{"compound": "orthorhombic ordered Mg₀.₂₅Cd₀.₇₅Se₀.₅Te₀.₅", "space_group": "Cmm2", "system": "Sb-on-Cd substitution (site 1 of 2), 1 in 12", "method": "LDA", "total spin moment m_s of the cell [μ_B]": 0.926, "maximum local spin moment [μ_B]": 0.210}
{"compound": "monoclinic Li₂In₂SiS₆", "space_group": "Cc", "system": "neutral S vacancy defect (site 6 of 6), 44-atom cell, from the pure elements", "method": "r2SCAN", "defect formation energy [eV]": 2.5}
{"compound": "YGa5Al", "space_group": "P4/mmm", "system": "Ca substituting for Y, 25% Ca", "method": "r2SCAN", "remark": "doubtful: the k-mesh, or the interpolation on it, may be too coarse", "lattice parameter a [Å]": 4.500, "cell parameter along the c axis [Å]": 6.720}
{"compound": "cubic ZrRhCuIn (110)", "space_group": "F4̄3m", "system": "9.1 Å film", "method": "r2SCAN+D3(BJ)", "workfunction [eV]": 4.0}